First-principles data

r²SCAN gives Hf2MnAg (P4/mmm) an unscreened plasma frequency of 3.88 eV, a √⟨v_F²⟩ of 4.09 ×10⁵ m/s, a λ × ρ_0 of 14.9 ×10⁻¹⁶ Ω m², a smallest principal plasma frequency of 3.81 eV, a highest plasma frequency ω_p in any direction of 3.91 eV and a ρλ along the most favorable axis of 14.8 ×10⁻¹⁶ Ω m².
r²SCAN gives Nb₄SnGeB₂ (P-6m2, hexagonal) an unscreened plasma frequency of 3.76 eV, a √⟨v_F²⟩ of 4.16 ×10⁵ m/s, a λ × ρ_0 of 16.3 ×10⁻¹⁶ Ω m², a smallest principal plasma frequency of 3.60 eV, a highest plasma frequency ω_p in any direction of 3.84 eV and a ρλ along the most favorable axis of 14.7 ×10⁻¹⁶ Ω m².
r²SCAN predicts that Lu₃Rh₉Sn₃Si₂ (P-62m, hexagonal) has an unscreened plasma frequency of 2.52 eV, a √⟨v_F²⟩ of 4.57 ×10⁵ m/s, a λ × ρ_0 of 38.4 ×10⁻¹⁶ Ω m², a smallest principal plasma frequency of 1.51 eV, a highest plasma frequency ω_p in any direction of 3.80 eV and a ρλ along the most favorable axis of 18.0 ×10⁻¹⁶ Ω m².
r²SCAN predicts that HfNb₅ (Cmmm, orthorhombic) has an unscreened plasma frequency of 6.21 eV, a √⟨v_F²⟩ of 4.55 ×10⁵ m/s, a λ × ρ_0 of 6.32 ×10⁻¹⁶ Ω m², a smallest principal plasma frequency of 5.72 eV, a highest plasma frequency ω_p in any direction of 7.00 eV and a ρλ along the most favorable axis of 4.92 ×10⁻¹⁶ Ω m².